Computed values

RbKCu2F8 (I-4) | r²SCAN | electron effective mass m*: 3.80 m₀
La2AuTe4 (P21/m) | r2SCAN+rVV10 | density of states at the Fermi level: 0.12 per eV per atom
tetragonal MgMnCu₄Ga₂ (P4/mmm) | r²SCAN | unsigned quadrupole coupling constant (QCC) of Mn: 2.95 MHz | highest pure quadrupole resonance frequency of manganese: 0.886 MHz | Vzz at the Cu nucleus: 0.84 ×10²¹ V/m² | EFG asymmetry (Cu): 0.62 | unsigned quadrupole coupling constant (QCC) of Cu: 4.46 MHz | highest pure quadrupole resonance frequency of copper: 2.37 MHz
BaPuV2O8 (C2/m) | r²SCAN | V–O nearest-neighbor distance: 1.65 Å | Pu–O nearest-neighbor distance: 2.19 Å | Ba–O nearest-neighbor distance: 2.74 Å